Formula; Case; Theory; Remark; Result
amorphous ternary oxide containing gallium and zinc in a mole ratio of 2 to 1; "O atom (bonded to 2 Ga and 1 Zn; 3.32 Å from the defect) at interstitial H (charge -1; as H on metal; nearest metals Ga at 1.6 Å, Ga at 2.5 Å, Zn at 2.6 Å, Ga at 2.9 Å and Ga at 3.1 Å)"; LAK on r²SCAN geometries; "such values missed their lab check; a learned potential made the glass; usually not the lowest form at this charge"; ¹⁷O C_Q 5.22 MHz
amorphous In2O3; "O atom (bonded to 4 In; 3.36 Å from the defect) at an O vacancy (charge +2; the missing O was bonded to 4 In; nearest metals In at 2.4 Å, In at 2.4 Å, In at 2.4 Å, In at 2.5 Å and In at 3.1 Å)"; r2SCAN meta-GGA; "such values missed their lab check; a learned potential made the glass"; "¹⁷O C_Q 2.30 MHz; EFG tensor asymmetry 0.06"
amorphous ternary oxide containing indium and gallium in a mole ratio of 1 to 5; "O atom (bonded to 3 Ga; 1.71 Å from the defect) at interstitial H (charge +1; as a hydroxyl; nearest metals Ga at 2.2 Å, Ga at 2.5 Å, In at 2.6 Å, Ga at 2.8 Å and Ga at 3.0 Å)"; HSE06 on r²SCAN geometries; "such values missed their lab check; a learned potential made the glass"; ¹⁷O C_Q 4.59 MHz
amorphous 10:1:1 indium-gallium-zinc oxide; "O atom (bonded to 2 In and 1 Ga; 3.21 Å from the defect) at an O vacancy with one H 2.3 Å away (charge -1; as H on metal; the missing O was bonded to 3 In; the metals nearest to the vacant site are In at 1.5 Å, In at 1.9 Å, In at 2.3 Å, In at 3.1 Å and In at 3.5 Å)"; HSE06 on r²SCAN geometries; "such values missed their lab check; a learned potential made the glass; it may ionize in a larger cell; metals trap two of the electrons, and in HSE06 such forms are almost never as stable as charge +1"; ¹⁷O C_Q 4.84 MHz
amorphous ternary oxide containing indium and gallium in a mole ratio of 1 to 2; "O atom (bonded to 2 In and 1 Ga; 3.81 Å from the defect) at interstitial H (charge +1; as a hydroxyl; nearest metals Ga at 2.5 Å, In at 2.6 Å, Ga at 2.7 Å, Ga at 2.8 Å and In at 3.2 Å)"; LAK on r²SCAN geometries; "such values missed their lab check; a learned potential made the glass"; ¹⁷O C_Q -3.42 MHz
amorphous In-Zn oxide (In:Zn = 1:3); "O atom (bonded to 1 In and 3 Zn; 3.33 Å from the defect) at interstitial H (charge -1; as a hydroxyl; nearest metals In at 2.6 Å, Zn at 2.7 Å, In at 2.7 Å, Zn at 2.9 Å and Zn at 2.9 Å)"; HSE06 on r²SCAN geometries; "such values missed their lab check; a learned potential made the glass; it may ionize in a larger cell; metals trap two of the electrons, and in HSE06 such forms are almost never as stable as charge +1; includes a lasting rearrangement of the glass; the sign means little, as η is near 1"; ¹⁷O C_Q 2.40 MHz
amorphous 1:1:2 indium-gallium-zinc oxide; "O atom (bonded to 1 Ga and 3 Zn; 2.50 Å from the defect) at an O vacancy with one H 2.2 Å away (charge -1; as H on metal; the missing O was bonded to 2 Ga and 1 Zn; the metals nearest to the vacant site are Ga at 1.6 Å, Zn at 1.7 Å, Ga at 2.7 Å, Zn at 3.1 Å and Zn at 3.2 Å)"; LAK on r²SCAN geometries; "such values missed their lab check; a learned potential made the glass; metals trap two of the electrons, and in HSE06 such forms are almost never as stable as charge +1; includes a lasting rearrangement of the glass"; ¹⁷O C_Q -1.99 MHz
amorphous 2:3:1 indium-gallium-zinc oxide; "O atom (neighbours Ga at 1.84 Å (which has 4 O), Ga at 1.95 Å (4 O), In at 2.12 Å (6 O); 2.35 Å from the defect) at interstitial H (charge -1; as H on metal; nearest metals Zn at 1.6 Å, Ga at 1.7 Å, Ga at 3.2 Å, Ga at 3.5 Å and Zn at 3.6 Å)"; LAK on r²SCAN geometries; "such values missed their lab check; a learned potential made the glass; usually not the lowest form at this charge"; "¹⁷O C_Q 5.70 MHz; EFG tensor asymmetry 0.51"
amorphous 1:3:6 indium-gallium-zinc oxide; "O atom (bonded to 2 Ga and 1 Zn; 3.93 Å from the defect) at an O vacancy holding one H (charge +1; as H on metal; the missing O was bonded to 1 In, 1 Ga and 2 Zn; nearest metals Zn at 1.9 Å, Zn at 2.0 Å, Ga at 2.4 Å, In at 2.4 Å and Zn at 2.9 Å)"; HSE06 on r²SCAN geometries; "such values missed their lab check; a learned potential made the glass"; ¹⁷O C_Q 4.81 MHz
amorphous ternary oxide containing gallium and zinc in a mole ratio of 5 to 1; "O atom (bonded to 3 Ga; 2.66 Å from the defect) at an O vacancy (charge 0; the missing O was bonded to 3 Ga; nearest metals Ga at 1.5 Å, Ga at 1.5 Å, Ga at 2.4 Å, Ga at 2.9 Å and Ga at 3.3 Å)"; HSE06 on r²SCAN geometries; "such values missed their lab check; a learned potential made the glass"; ¹⁷O C_Q 6.03 MHz
amorphous 3:1:1 indium-gallium-zinc oxide; O atom (bonded to 2 In and 2 Ga at 1.99 to 2.32 Å), quenched structure 8, no defects; HSE06 on r²SCAN geometries; "such values missed their lab check; a learned potential made the glass"; ¹⁷O C_Q -2.48 MHz
amorphous In-Ga oxide (In:Ga = 3:1); O atom (bonded to 1 In and 2 Ga at 1.83 to 2.17 Å), defect-free, quenched sample 6; HSE06 on r²SCAN geometries; "such values missed their lab check; a learned potential made the glass"; ¹⁷O C_Q 4.91 MHz
amorphous ternary oxide containing indium and zinc in a mole ratio of 1 to 5; "O atom (bonded to 3 Zn; to 4 Zn without the defect; 2.99 Å from the defect) at an O vacancy holding one H (charge -1; as H on metal; the missing O was bonded to 4 Zn; nearest metals Zn at 1.9 Å, Zn at 1.9 Å, Zn at 2.0 Å, Zn at 2.5 Å and In at 3.0 Å)"; LAK on r²SCAN geometries; "such values missed their lab check; a learned potential made the glass; it may ionize in a larger cell; metals trap two of the electrons, and in HSE06 such forms are almost never as stable as charge +1"; ¹⁷O C_Q 1.77 MHz
amorphous ternary oxide containing gallium and zinc in a mole ratio of 1 to 5; "O atom (neighbours Ga at 1.84 Å (which has 4 O), Zn at 1.90 Å (3 O), Zn at 1.95 Å (4 O); 2.86 Å from the defect) at an O vacancy (charge 0; the missing O was bonded to 4 Zn; nearest metals Zn at 1.6 Å, Zn at 1.7 Å, Zn at 1.7 Å, Zn at 2.0 Å and Zn at 3.1 Å)"; r2SCAN meta-GGA; "such values missed their lab check; a learned potential made the glass"; "¹⁷O C_Q 3.47 MHz; EFG tensor asymmetry 0.79"
amorphous ternary oxide containing indium and zinc in a mole ratio of 5 to 1; "O atom (bonded to 3 In; 2.86 Å from the defect) at interstitial H (charge -1; as a hydroxyl; nearest metals In at 2.6 Å, In at 2.6 Å, In at 2.7 Å, Zn at 2.9 Å and In at 2.9 Å)"; r2SCAN meta-GGA; "such values missed their lab check; a learned potential made the glass; it may ionize in a larger cell; metals trap two of the electrons, and in HSE06 such forms are almost never as stable as charge +1; includes a lasting rearrangement of the glass"; "¹⁷O C_Q 4.24 MHz; EFG tensor asymmetry 0.22"
amorphous ternary oxide containing gallium and zinc in a mole ratio of 1 to 1; "O atom (bonded to 1 Ga and 3 Zn; 3.41 Å from the defect) at interstitial H (charge -1; as H on metal; nearest metals Zn at 1.7 Å, Zn at 1.7 Å, Zn at 3.2 Å, Ga at 3.3 Å and Ga at 3.3 Å)"; HSE06 on r²SCAN geometries; "such values missed their lab check; a learned potential made the glass; usually not the lowest form at this charge"; ¹⁷O C_Q -2.87 MHz